With rev-vdW-DF2, we obtain for NH2 on the Ru(0001) surface covered by one monolayer of H occupying fcc threefold hollows (adsorbed as the whole molecule, 0.99 per square nanometre) (remark: at best metastable, as a reacted form is lower in r2SCAN+rVV10; a bond of the surface opens) a shortest N(adsorbate)-Ru(surface) bond length of 2.10 Å.